Computed values

[PET-OMat-S (machine-learned potential)] Mo2SeSTe2, sheet (remark: doubtful: the cell and its end members may not have kept one structure): enthalpy of mixing from the two-dimensional end members MoSeTe and MoSTe of the same structure type = -1.540 meV/atom